Simulation summary

According to GGA-PBE, Mo2CrB2 (P4/mbm) has a mass per unit volume of 8.32 g/cc, an E_hull (compound itself excluded from the hull) of -32 meV/atom, an E_coh of 6.30 eV per atom and a DOS(E_F) of 0.63 per eV per atom. At the r²SCAN level, Co2MnSn (Fm-3m) shows a mass per unit volume of 9.19 g/cc, an E_coh of 4.12 eV per atom and a DOS(E_F) of 0.385 per eV per atom. According to r²SCAN, Pt3Hg (I4/mmm) has a mass per unit volume of 19.91 g/cc, an E_hull (compound itself excluded from the hull) of 90 meV/atom, an E_coh of 4.33 eV per atom and a DOS(E_F) of 1.23 per eV per atom. At the r²SCAN level, V3Fe2SiC3 (P4/mmm) shows a mass per unit volume of 6.20 g/cc, an E_coh of 6.05 eV per atom and a DOS(E_F) of 0.48 per eV per atom. According to r²SCAN, Lu3Ir3Ga8 (Immm) has a mass per unit volume of 11.30 g/cc, an E_hull (compound itself excluded from the hull) of 73 meV/atom, an E_coh of 4.77 eV per atom and a DOS(E_F) of 0.41 per eV per atom. At the GGA-PBE level, marcasite-type OsP2 shows a mass per unit volume of 9.34 g/cc, an E_hull (compound itself excluded from the hull) of -118 meV/atom and an E_coh of 5.66 eV per atom. In experiments on it, the density is 9.531 g/cm³ (300 K). At the r²SCAN level, NaLi2BN2 (I4/mmm) shows a mass per unit volume of 2.01 g/cc, an E_hull (compound itself excluded from the hull) of 9 meV/atom and an E_coh of 4.20 eV per atom. At the r²SCAN level, CoHfN (P4/nmm) shows a mass per unit volume of 11.85 g/cc, an E_coh of 6.55 eV per atom and a DOS(E_F) of 0.31 per eV per atom. According to r²SCAN, GaVO4 (C2/m) has a mass per unit volume of 4.52 g/cc, an E_hull (compound itself excluded from the hull) of 24 meV/atom and an E_coh of 5.45 eV per atom. According to r²SCAN, alpha-MoB2 (P6/mmm) has a mass per unit volume of 7.45 g/cc, an E_hull (compound itself excluded from the hull) of 177 meV/atom and a DOS(E_F) of 0.49 per eV per atom. As measured, MoB2 (P6/mmm) has a density of 7.78 g/cm³ (AlB2 type, X-ray density). At the r²SCAN level, LaCoN (Cmcm) shows a mass per unit volume of 6.80 g/cc, an E_hull (compound itself excluded from the hull) of 229 meV/atom, an E_coh of 5.27 eV per atom and a DOS(E_F) of 0.40 per eV per atom. At the r²SCAN level, CaNi2As2 (I4/mmm) shows a mass per unit volume of 6.25 g/cc, an E_hull (compound itself excluded from the hull) of -20 meV/atom, an E_coh of 4.15 eV per atom and a DOS(E_F) of 0.46 per eV per atom. At the r²SCAN+rVV10 level, Cs2NaBr3 (Pmmm) shows a mass per unit volume of 3.88 g/cc, an E_hull (compound itself excluded from the hull) of 66 meV/atom and an E_coh of 3.10 eV per atom. According to GGA-PBE, Cs3Lu2Br9 (P-3m1) has a mass per unit volume of 4.46 g/cc and an E_coh of 3.50 eV per atom. According to GGA-PBEsol, TlNO2 (P3_1) has a mass per unit volume of 5.56 g/cc. Experiment gives TlNO2 (CsCl type, Pm-3m) a density of 5.7 g/cm³ (single crystal, displacement in xylene). According to r²SCAN, V7Al3 (Cm) has a mass per unit volume of 5.07 g/cc, an E_coh of 4.60 eV per atom and a DOS(E_F) of 0.535 per eV per atom. At the r²SCAN level, Co2Rh4ZnGa (R-3m) shows a mass per unit volume of 10.56 g/cc, an E_hull (compound itself excluded from the hull) of 73 meV/atom, an E_coh of 4.71 eV per atom and a DOS(E_F) of 1.06 per eV per atom. According to r²SCAN, ThTaO4Cl (C2/m) has a mass per unit volume of 6.39 g/cc, an E_hull (compound itself excluded from the hull) of 72 meV/atom and an E_coh of 7.06 eV per atom. According to r²SCAN+rVV10, SeO2 (Cccm) has a mass per unit volume of 3.54 g/cc, an E_hull (compound itself excluded from the hull) of 46 meV/atom and an E_coh of 3.51 eV per atom. In experiments on SeO2 (selenolite, tetragonal, P42/mbc), the density is 4.161 g/cm³ (299 K, X-ray diffraction). According to r²SCAN+rVV10, LuHBr2 (P6_3/mmc) has a mass per unit volume of 6.68 g/cc. At the r²SCAN level, ZrMo2Be2 (P4/mbm) shows a mass per unit volume of 7.29 g/cc, an E_hull (compound itself excluded from the hull) of 138 meV/atom, an E_coh of 5.01 eV per atom and a DOS(E_F) of 0.55 per eV per atom. At the r²SCAN level, LiMn6Ga2Sn4 (P6/mmm) shows a mass per unit volume of 6.81 g/cc, an E_hull (compound itself excluded from the hull) of 33 meV/atom, an E_coh of 3.17 eV per atom and a DOS(E_F) of 0.56 per eV per atom. At the r²SCAN level, Sc2FeSi2 (Immm) shows a mass per unit volume of 4.11 g/cc, an E_coh of 5.08 eV per atom and a DOS(E_F) of 0.468 per eV per atom. At the r²SCAN+U level, La2ZnNiO5 (P2/m) shows a mass per unit volume of 6.88 g/cc and an E_hull (compound itself excluded from the hull) of 80 meV/atom.